| Compound | Symmetry | System | Theory | Remark | Substitution energy [eV] |
|---|---|---|---|---|---|
| Zr₇Te | Fm3̄m | substitutional Cl on the Te site, 1 of 4 replaced | PBEsol | - | 1.91 |
| FeAl3Si2 | I4cm | Mn substituting for Fe, 1 in 4 | PBEsol | - | 0.33 |
| BaSi₇P₁₀ | P1 | substitutional Ge on the P site (site 3 of 10), 1 of 20 replaced | PBEsol | - | 1.36 |
| Ga₄Al₂N₅P | R3 | substitutional O on the N site (site 3 of 3), 1 of 10 replaced | MS-B86bl | doubtful: it includes the strain energy of another functional's geometry | -0.87 |